Simulation summary

crystal, symmetry, system, theory, result
orthorhombic CoFeNiPt, Pmmm, "(010) biaxial strain, ε = +1.2%", DFT (PBEsol), maximum first-shell bond length around cobalt 2.601 Å; strain component in the direction normal to (010) -1.435 %
orthorhombic Al13CdCo2, Amm2, "(001) biaxial strain, ε = -1%", DFT (PBE), maximum first-shell bond length around cobalt 2.766 Å; strain component in the direction normal to (001) 1.382 %